First-principles data

formula & space group & system & functional & remark & result & expt. \\
\hline
Au2Pt & No. 63 & - & PET-OMat-S (machine-learned potential) & - & E_f 0.0 eV/atom & - \\
ZrSSe & No. 5 & - & GGA-PBEsol & - & E_f -1.5 eV/atom & - \\
MoWSe4 & No. 51 & (001) plane strained biaxially by +1%, remaining dimensions unchanged & PBE+D3(BJ) & - & frequency of the lowest Γ-point optical mode (negative values denote imaginary frequencies) 25.03 cm^-1 & - \\
Cu2Mg3O4Cl2 & No. 139 & P = 6 GPa & GGA-PBEsol & - & mean density of states in a window of roughly ±0.4 eV centred on EF 0.146 states/eV per atom & - \\
GaIn2AsSb2 & No. 156 & - & GGA-PBE & - & E_f -0.2 eV/atom & - \\
TiSiC2 & No. 156 & - & GGA-PBE & - & a-axis length 3.212 angstrom; c lattice constant 10.60 angstrom; mass per unit volume 3.506 g/cm^3; ⟨dNN⟩ 1.942 angstrom; minimum first-shell coordination distance d_min of Ti 1.993 angstrom; distance from Ti to its farthest first-shell neighbor 2.097 angstrom & - \\
silver monobromide & No. 225 & constrained to the AgCl lattice & PET-OMAD-S (machine-learned potential) & without LO-TO splitting & top zone-centre optical mode 133 cm^-1 & unstrained AgBr (NaCl type, Fm-3m): zone-centre TO phonon 79 cm⁻¹ \\
Ge4Si & No. 74 & -1.5% biaxial strain parallel to (001) & GGA-PBEsol & - & distance from Si to its farthest first-shell neighbor 2.398 angstrom; εzz (z normal to the (001) plane) 1.151 % & - \\
La5Pb3Br & P63/mcm & - & GGA-PBEsol & - & mass per unit volume 8.320 g/cm^3; ⟨dNN⟩ 3.238 angstrom; a-axis length 9.691 angstrom; c lattice constant 6.852 angstrom; average of the 8 shortest interatomic distances from the Br site 3.175 angstrom & - \\
TaBiBa2O6 & No. 14 & - & MACE-MPA-0+D3(BJ) (machine-learned potential) & - & E_f -2.7 eV/atom & - \\
PtCdH6 & No. 148 & - & GGA-PBEsol & - & calculated lowest direct band-gap energy E_dir 2.304 eV & - \\
Pb7NaK & No. 156 & - & GGA-PBE & - & calculated VBM–CBM gap 0.0 eV & - \\
NaLaZr2O6 & Pmma & +3.6% biaxial strain in the (010) plane & r2SCAN meta-GGA & - & volume 14 Å3/atom & - \\
HgCd2S2Se & No. 156 & - & GGA-PBEsol & - & a-axis length 4.196 angstrom; c lattice constant 10.29 angstrom; mass per unit volume 6.014 g/cm^3; ⟨dNN⟩ 2.553 angstrom & - \\
GeBiSbSe4 & - & 2D sheet & PW91 & - & ionization potential 5.6 eV & - \\
CrLiF4 & No. 141 & - & GGA-PBE & - & mass per unit volume 3.329 g/cm^3; ⟨dNN⟩ 1.884 angstrom; a-axis length 6.268 angstrom; c lattice constant 6.852 angstrom; average of the 4 shortest interatomic distances from the Cr site 1.915 angstrom & - \\
Au3Pd & No. 139 & +1.5% strain applied along the [001] axis & r2SCAN meta-GGA & - & average transverse strain -0.707 % & - \\
WSeTe & - & 2D sheet & HSE06@PBE & - & calculated VBM–CBM gap 1.9 eV & - \\
Ga5P2As2Sb & No. 160 & -1.5% biaxial strain parallel to (0001) & PET-OMAD-S (machine-learned potential) & - & E_strain 4.608 meV per atom; average in-plane stress (tensile positive) -2.209 GPa & - \\
WTi2ReS8 & P-6m2 & +0.8% biaxial strain in the (0001) plane & PBE+D3(BJ) & - & total magnetic moment per atom 0.0 μ_B/atom & - \\
SiGe & No. 164 & - & MACE-MPA-0 (machine-learned potential) & - & volume 22 Å3/atom & - \\
BiCo2CuO4 & No. 12 & P = 20 GPa & GGA-PBEsol & - & volume 10 Å3/atom & - \\
3R-silver aluminium oxide & - & - & HSE06+D3(BJ) & - & calculated lowest direct band-gap energy E_dir 3.097 eV & - \\
LuCo3B2 & P6/mmm & - & GGA-PBE & - & mean density of states in a window of roughly ±0.2 eV centred on EF 0.540 states/eV per atom & - \\
CsTlCl3 & Fm-3m & +2% uniaxial strain along [111] & PET-OMAD-S (machine-learned potential) & - & volume 34 Å3/atom & - \\
lithium digermanate & No. 37 & - & r2SCAN meta-GGA & doubtful: it includes the strain energy of another functional's geometry & E_f -2.0 eV/atom & - \\
Sn6Cu2Ni3Co & No. 164 & - & GGA-PBEsol & - & E_f -0.2 eV/atom & - \\
Ga4AlSb5 & I-4m2 & - & DFT-LDA & - & volume 28 Å3/atom & - \\
WSnS3Se & No. 46 & - & SevenNet-0 (machine-learned potential) & - & E_f -0.5 eV/atom & - \\
Ge3Si3N8 & No. 146 & +0.75% strain applied along the [0001] axis & GGA-PBEsol & - & E_strain 0.712 meV per atom; σ_uniaxial (tensile > 0) 3.094 GPa & - \\
Au2Cs2I3Cl3 & No. 42 & +2.4% strain applied along the [001] axis & PET-OMAD-S+D3(BJ) (machine-learned potential) & - & volume 33 Å3/atom & - \\
magnesium difluoride & No. 166 & - & PBE+D3(BJ) & - & C33 32.33 GPa; C44 23.95 GPa; polycrystalline Poisson's ratio ν (Hill average) 0.219 & MgF2 (P42/mnm): Poisson's ratio 0.27 \\